Calculations on a substitutional Lu impurity at the Hf site complexed with a substitutional Lu impurity at the Hf site in m-hafnia (spin-polarized, total moment 1 μB at charge state -1 and 0 μB at charge state -2, not the lowest-energy structure but a metastable one at charge state -2) with DFT-r2SCAN (remark: one charge is never the lowest (negative U); the pair isn't bound at some charges; the host also self-traps holes; from an extrapolated curve; such barriers missed their lab check, and real ones can be far lower) yield a classical barrier for hole capture at charge state -2 (configuration-coordinate diagram) of 0.00 eV and a Marcus barrier for valence-band hole capture by the -2 charge state of 0.01 eV.